DFT results

PET-OMat-S (machine-learned potential) gives ordered Mg0.5Zn0.5SnSe2 [P-42m] a heat of formation of -0.53 eV atom⁻¹.
HSE predicts that CuNbF6 [Fm-3m] has a heat of formation of -2.78 eV atom⁻¹.
OFR2 gives Fe6Al3VSi2 [Cmmm] a heat of formation of -0.46 eV atom⁻¹.
r2SCAN+rVV10+SOC predicts that CuHg2GaSe4 [I-4] has a heat of formation of -0.41 eV atom⁻¹.
GGA-PBEsol predicts that NaMg2InSe4 [I-42m] has a heat of formation of -0.98 eV atom⁻¹.
LDA gives Sr2ScAlO6 [Fm-3m] a heat of formation of -3.11 eV atom⁻¹.
HSE predicts that Ni4GaAlSn2 [Pmmm] has a heat of formation of -0.29 eV atom⁻¹.
TPSS predicts that Hf2Ru [P-3m1] (remark: doubtful: it includes the strain energy of another functional's geometry) has a heat of formation of -0.33 eV atom⁻¹.
MACE-MPA-0 (machine-learned potential) predicts that HfPbSi2CGe3 [Cm] has a heat of formation of 0.27 eV atom⁻¹.
GGA-PBEsol predicts that IrB2 [Pmmn] has a heat of formation of -0.12 eV atom⁻¹.
GGA-PBEsol predicts that TiVW2N2 [Imm2] has a heat of formation of -0.77 eV atom⁻¹.
optB88-vdW predicts that ordered In0.25Ga0.5Al0.25Sb [P-42m] has a heat of formation of -0.16 eV atom⁻¹.
r²SCAN gives SrCuRuGe2 [I-4m2] a heat of formation of -0.40 eV atom⁻¹.
TPSS predicts that Zr3IrRhNiAl3 [P-6] has a heat of formation of -0.81 eV atom⁻¹.
SCAN+rVV10 gives SnGe6S3Te4 [Cm] (remark: doubtful: it includes the strain energy of another functional's geometry) a heat of formation of -0.12 eV atom⁻¹.
HSE gives Cs2KInCl6 [R-3] a heat of formation of -1.83 eV atom⁻¹.